DFT results

PBEsol run on MgGe2O5 (Cmcm) finished: lowest optical phonon frequency at Γ (imaginary shown as negative) = 113.7 1/cm
PBEsol run on ordered Mg0.2Zn0.8 (I4/m, no. 87) finished: lowest optical phonon frequency at Γ (imaginary shown as negative) = 84.24 1/cm, basal-plane resistivity due to electron-phonon scattering at 300 K = 8.845 micro-ohm cm, c-axis electron-phonon resistivity at 300 K = 9.374 micro-ohm cm, electron-phonon coupling strength λ = 0.722, electron mean free path (EMFP) at 300 K = 8.510 nm
BEEF-vdW run on Cu3Au-type TiPt3 (remark: without LO-TO splitting) finished: highest-frequency Γ mode without LO–TO splitting = 162 1/cm
PBEsol run on LiNaRb2Se2 (P-4m2, no. 115), fixed Rb2NaLiS2 cell finished: mean NN distance = 2.912 Å, mean distance between the selenium site and the 4 closest atoms = 2.712 Å